DFT results

We ran a switching path (energies and Berry phases in r²SCAN) on Bi4WMoO12 [P2_1] and found that its ideal switching field is 10.0 MV/cm. When Cu7Ge2 [P-62m] is calculated with anisotropic Eliashberg theory in r²SCAN, the superconducting temperature by anisotropic Eliashberg theory in r2SCAN is 0.0 K. When Co4Ni4Cu [I4/mmm] is calculated with r²SCAN, the volume is 10.7 Å³/atom. When LiAu2Tl [Pmma] is calculated with r²SCAN, the magnetic moment is 0.00 μB/atom. We ran HSE06 on Cu4TiSe4 [R3m] and found that its magnetic moment is 0.00 μB/atom. When the (01-18) Cr4Ga surface [R-3m] is calculated with r²SCAN, the surface energy is 2.30 J/m2. We ran HSE06 on CuGaTeS [Cc] and found that its calculated least direct gap is 1.63 eV. When La4InS3 [Pm-3m] (compare: mixture) is calculated with GGA-PBEsol, the volume in PBEsol is 26.86 Å³ per atom and the formation energy in PBEsol is -1.688 eV per atom.